First-principles data

| Formula | Symmetry | Case | Functional | Remark | Result |
|---|---|---|---|---|---|
| Pb2Hf2CGe3 | Pmm2, #25 | - | r2SCAN | - | electronic DOS in a window of about ±0.2 eV centered on the Fermi energy 0.537 states/eV per atom |
| LaZnAl | Imm2 | -2% biaxial strain in the (001) plane | r2SCAN+SOC | - | electronic DOS in a window of about ±0.2 eV centered on the Fermi energy 0.506 states/eV per atom; E_strained − E_unstrained 7.026 meV atom⁻¹; half-trace of the in-plane stress tensor (compression negative) -2.489 GPa |
| ordered Hf0.25Zr0.75C | Cm, #8 | at the lattice parameters of HfZr3B4 | HSE06 | - | electronic DOS in a window of about ±0.2 eV centered on the Fermi energy 0.100 states/eV per atom |
| LaBiRuAlO6 | R3 | - | WC | - | electronic DOS in a window of about ±0.2 eV centered on the Fermi energy 0.466 states/eV per atom; spin polarisation of the electronic states near the Fermi level -78.44 %; largest atomic spin magnetic moment 0.616 μB |
| La4N3 | I4/mmm, #139 | - | r2SCAN+SOC | - | electronic DOS in a window of about ±0.2 eV centered on the Fermi energy 0.382 states/eV per atom |
| HgPtTi | P4/nmm, #129 | strained +1.2% in shear between [100] and [001] | r2SCAN+SOC | - | electronic DOS in a window of about ±0.2 eV centered on the Fermi energy 0.789 states/eV per atom; E_strained − E_unstrained 0.254 meV atom⁻¹; σ_shear 0.409 GPa |
| TiHfSi | I4/mmm, #139 | - | r2SCAN+rVV10 | - | electronic DOS in a window of about ±0.2 eV centered on the Fermi energy 0.827 states/eV per atom |
| Ta2TiNi | P4mm | on the lattice of Zr2TiNi | r2SCAN | - | electronic DOS in a window of about ±0.2 eV centered on the Fermi energy 0.782 states/eV per atom; ⟨vF⟩ 3.224 10⁵ m/s; ħω_p (directional average) 3.818 eV; ħω_p,ab 4.200 eV; Drude plasma energy ħω_p along the c axis 2.907 eV; bulk resistivity × MFP, directional mean 12.69 10⁻¹⁶ Ω m² |
| NiSc2P | Amm2, #38 | - | r2SCAN+rVV10 | - | electronic DOS in a window of about ±0.2 eV centered on the Fermi energy 0.572 states/eV per atom; ⟨vF⟩ 2.809 10⁵ m/s |
| Ru2Gd | Fd-3m, #227 | - | LDA (VWN) | not the ground state | electronic DOS in a window of about ±0.2 eV centered on the Fermi energy 1.265 states/eV per atom; largest atomic spin magnetic moment 6.926 μB |
| SrPd2GaP | I4mm | - | r2SCAN+SOC | - | electronic DOS in a window of about ±0.2 eV centered on the Fermi energy 0.530 states/eV per atom |
| SnVS2Se2 | P-3m1, #164 | at the lattice parameters of NbSnS2Se2 | LDA | - | electronic DOS in a window of about ±0.2 eV centered on the Fermi energy 0.350 states/eV per atom; spin polarisation of the electronic states near the Fermi level 37.30 %; largest atomic spin magnetic moment 0.928 μB |